First-principles data

crystal, symmetry, expt., theory, remark, result
Co2Cr, "P63/mmc, No. 194", -, revTPSS, -, largest atomic moment 0.72 μB; magnetisation 0.00 T; size of the spin polarisation at Fermi level 0.00 %; lead of parallel spins over the best other order -5 meV per magnetic atom
CuZn3Zr4N8, Cm, -, DFT (r2SCAN), the magnetic order is undecided, largest atomic moment 0.44 μB; magnetisation 0.00 T; lead of parallel spins over the best other order -2 meV per magnetic atom
Co7Zn4Si, Immm, -, DFT (r2SCAN), -, largest atomic moment 2.23 μB; magnetisation 0.00 T; size of the spin polarisation at Fermi level 0.00 %; lead of parallel spins over the best other order -21 meV per magnetic atom
PtCoN, "P4/mmm, No. 123", -, DFT (r2SCAN), -, largest atomic moment 1.43 μB; magnetisation 0.00 T; size of the spin polarisation at Fermi level 0.00 %; lead of parallel spins over the best other order -32.4 meV per magnetic atom
Ti9Ni7O24, "P1, No. 1", -, r2SCAN+U, the magnetic order is undecided, largest atomic moment 1.70 μB; magnetisation 0.11 T
SnInTi2, "I4/mmm, No. 139", -, DFT (r2SCAN), -, largest atomic moment 0.86 μB; magnetisation 0.00 T; size of the spin polarisation at Fermi level 0.00 %; lead of parallel spins over the best other order -27 meV per magnetic atom
Co2AlSb, I4/mmm, -, DFT (r2SCAN), -, largest atomic moment 0.89 μB; magnetisation 0.00 T; size of the spin polarisation at Fermi level 0.00 %; lead of parallel spins over the best other order -29 meV per magnetic atom
AlGa2Tc, "P42/mnm, No. 136", -, DFT (r2SCAN), the magnetic order is undecided, largest atomic moment 0.44 μB; magnetisation 0.13 T; size of the spin polarisation at Fermi level 10 %; lead of parallel spins over the best other order 2 meV per magnetic atom
Nb3SeS3, "Cm, No. 8", -, r2SCAN+rVV10, -, largest atomic moment 0.93 μB; magnetisation 0.00 T; size of the spin polarisation at Fermi level 0.00 %; lead of parallel spins over the best other order -96 meV per magnetic atom
Cs3Na2Ti8O18, Pm, -, DFT (r2SCAN), the magnetic order is undecided, largest atomic moment 0.16 μB; magnetisation 0.03 T; size of the spin polarisation at Fermi level 92 %; lead of parallel spins over the best other order 0.0 meV per magnetic atom
Al3FeZr2, "P63/mmc, No. 194", -, DFT (r2SCAN), -, largest atomic moment 2.65 μB; magnetisation 0.00 T; size of the spin polarisation at Fermi level 0.00 %; lead of parallel spins over the best other order -115.3 meV per magnetic atom
Mn2Sr2O4Se, "Pnma, No. 62", -, hybrid DFT (HSE06), -, largest atomic moment 3.20 μB; magnetisation 0.00 T; lead of parallel spins over the best other order -80 meV per magnetic atom
Fe2O3, "Cmc21, No. 36", "Fe2O3 (cubic spinel, Fd-3m): saturation magnetisation 0.503 T (approximate, acicular particles); Fe2O3 (α, corundum, R-3c): ordered moment 5 μB (for Fe)", hybrid DFT (HSE06), -, largest atomic moment 3.66 μB; magnetisation 0.00 T; lead of parallel spins over the best other order -332 meV per magnetic atom
Sn8Ni17Mn7, "Fm-3m, No. 225", -, DFT (r2SCAN), -, largest atomic moment 3.84 μB; magnetisation 0.86 T; size of the spin polarisation at Fermi level 37 %; lead of parallel spins over the best other order 26 meV per magnetic atom
Cs15O4Te3, P63/mmc, -, r2SCAN+rVV10, the magnetic order is undecided, largest atomic moment 0.01 μB; magnetisation 0.01 T; size of the spin polarisation at Fermi level 4 %
MoGaO2, "P2/c, No. 13", -, DFT (r2SCAN), -, largest atomic moment 0.43 μB; magnetisation 0.00 T; size of the spin polarisation at Fermi level 0.00 %